Calculated properties

When SnSi₃Ge₄ in P4̄3m, no. 215 is calculated with GFN1-xTB (tight binding), the bulk modulus K is 75 GPa.

When Zn₂Mg₅O₇ in C2/m, no. 12 is calculated with MACE-MPA-0 (machine-learned potential), the bulk modulus K is 157 GPa.

When Al₂WHf₃C₂ in P3m1, no. 156 is calculated with PET-OMat-S (machine-learned potential), the bulk modulus K is 152 GPa.

When PdNi2 in P-3m1 is calculated with MEAM (force field), the bulk modulus K is 187 GPa.

When AlInCu₂O₄ in C2/m, no. 12 is calculated with DFT-PBEsol, the bulk modulus K is 158 GPa.

When TaHfSi₂ in R3̄m, no. 166 is calculated with MACE-MPA-0 (machine-learned potential), the bulk modulus K is 123 GPa.

We ran DFT (LDA) on Sn₃S₂Se₄ in Cm, no. 8 and found that its bulk modulus K is 39 GPa.

When Ag₂K₄AsP in Amm2, no. 38 is calculated with PET-OMAD-S (machine-learned potential), the bulk modulus K is 22 GPa.